DFT results

## zinc-blende CdTe in F-43m, Sb on Cd's site
r²SCAN+rVV10 results
Bader charge of the Sb atom (defect charge +2): 0.63 e
Bader charge of the Sb atom (defect charge +1): 0.65 e